SnNaCsF6 in P312, trigonal was studied in r²SCAN, where its electron effective mass equals 0.73 m_0.

CuLiKF6 in C2/m, monoclinic was studied in r²SCAN, where its formation energy equals -2.14 eV atom⁻¹.